DFT results

We ran HSEsol on the (100) facet of Sn2In4Au3 (I-4m2) (7.0 Å film) and found that its calculated electronic band gap is 0.0 eV.

When the point defect Ni(Pt) in GaIn8Pt3 (Pm-3m) (1 in 6) is calculated with HSE06 hybrid DFT, the average DOS within approximately ±0.4 eV of the Fermi level is 0.288 states/eV per atom.